- HgCdCl2 (R-3m): r2SCAN+rVV10 in-plane electron effective mass m*_ab 0.44 m_e, electron mass parallel to the c-axis 0.36 m_e
- Ac3Al5SnO14 (actinium aluminum tin oxide) (P321): r2SCAN in-plane electron effective mass m*_ab 0.42 m_e, electron mass parallel to the c-axis 0.39 m_e
- C16H11N2OP (P-1): r2SCAN+rVV10 electron effective mass in a direction tilted 6 degrees from the a axis 3.2 m_e, conduction-band effective mass 11° off the ac-plane normal 13 m_e
- C23H40N2O5 (P1): r2SCAN+rVV10 effective electron mass in the a direction 7.7 m_e